{"compound": "amorphous HfO2 with 6.7 OH per nm²", "system": "inhibitor layer of 1-hexyne (bound by BuCCH + OH* → C6H9* + H2O), 1.19 nm² cell", "method": "ωB97M-V//r2SCAN+rVV10", "remark": "r2SCAN+rVV10 missed its lab check on layers' densities and losses; one patch of a glass that a learned potential made; the full layer is unfavourable at 200 °C and 100 Pa", "reaction energy per added molecule (from 4.2 to 5 per nm²) [eV]": 0.84, "reaction energy per added molecule (from 5 to 5.9 per nm²) [eV]": 0.97}
{"compound": "OH-terminated amorphous SiO2 (4.1 OH nm⁻²)", "system": "inhibitor layer of butanethiol (bound by BuSH + OH* → C4H9S* + H2O), surface cell area 1.45 nm²", "method": "ωB97M-V//r2SCAN+rVV10", "remark": "r2SCAN+rVV10 missed its lab check on layers' densities and losses; one patch of a glass that a learned potential made; the slab has a lower form; this layer may not form", "reaction energy per added molecule (from 0 to 0.7 per nm²) [eV]": 0.20, "reaction energy per added molecule (from 0.7 to 1.4 per nm²) [eV]": 0.33, "reaction energy per added molecule (from 1.4 to 2.1 per nm²) [eV]": 0.10, "reaction energy per added molecule (from 2.1 to 2.8 per nm²) [eV]": 0.24}